| Crystal | Space group | System | Method | Theoretical band gap [eV] |
|---|---|---|---|---|
| (110) Rh2PdZn3 surface | P4/mmm, no. 123 | 8.4 Å film | DFT (r2SCAN) | 0.00 |